Simulation summary

| formula | space group | case | theory | remark | result |
|---|---|---|---|---|---|
| HZO (HfZrO4) | Pc | Al_Hf-Sc_Hf complex, polar orthorhombic phase, Hf and Zr in alternate (001) planes, charge -1, spin 1/2, about C1 symmetry, nucleus: Sc with 7 O at 2.04 to 2.58 Å, part of the defect, 2.58 Å from the atom with the most spin | PBEsol on HSE06 geometries | transition-metal guests' couplings missed their lab check; this charge is never the stable one | isotropic ⁴⁵Sc hyperfine coupling constant A_iso -4.58 MHz; axial ⁴⁵Sc HFC parameter b (A_∥ = A_iso + 2b) 1.03 MHz |
| initially adsorbate-free Mo(110) slab with Cl added at an areal density of 3.6 nm⁻² | - | recoil ejection of MoCl from the surface, kick along the outward normal to the group MoCl as a whole with ligands that it shared with its neighbours, which has 10 Mo-Mo and 2 Cl-Mo bonds to the surface and whose Mo lies 1.92 Å below the highest atom, 0.84 nm² cell at 0 K, one trajectory after a recoil of 9.604 eV | r2SCAN molecular dynamics | - | backward pull on the MoCl unit 146.63 fs into the trajectory 1.20 eV/Å; backward pull on the MoCl unit 186.82 fs into the trajectory 0.60 eV/Å; backward pull on the MoCl unit 235.14 fs into the trajectory 0.27 eV/Å |
| (010) face of orthorhombic NiSi (Pnma, b shortest), initially bare, with fluorine adsorbed at an areal density of 21.3 atoms nm⁻² | - | 1.13 nm² cell | r2SCAN+rVV10 | a rebuilt layer, which a real surface needn't reach; from a provisional projection; the starting surface has a lower form | mean F-Si ICOHP for added F bonded to 1 Si -8.71 eV; mean F-Si bond order (ICOBI) for added F bonded to 1 Si 0.66 |
| single chromium adatom on the (111) surface of TiN with a full monolayer of oxygen where the next nitrogen layer would be | - | - | rev-vdW-DF2 | the same calculation in r2SCAN+rVV10 missed its lab check on barriers; an idealized termination | activation energy for adatom hopping along the easiest direction 0.258 eV |